First-principles data

Within r2SCAN on r2SCAN+rVV10 geometries, a surface Ru atom (bonded to 9 Ru, and to O and Al of the adsorbate; level with the adsorbate-free surface's top heavy atom) beside intact adsorbed AlMe2(OiPr) on bare Ru(0001) surface (coverage 0.99 per nm²) (remark: at best metastable, as a reacted form is lower) is found to have a net Bader charge of the ruthenium atom in the ground state of 0.03 e and a Bader atomic charge q(Ru) in the core-hole final state, hole charge counted of -0.24 e.